Within RPBE, Al5As4GaP2 (010) (space group Cm, no. 8) (6.0 Å thick) is found to have a calculated minimum direct band gap of 0.366 eV.